| Crystal | Space group | Method | Remark | Enthalpy of mixing ΔH_mix from the P-3m1 end members TaSe2 and NbSe2 [meV/atom] |
|---|---|---|---|---|
| TaNb3Se8 | P-3m1 | r²SCAN | doubtful: it includes the strain energy of another functional's geometry | -1.969 |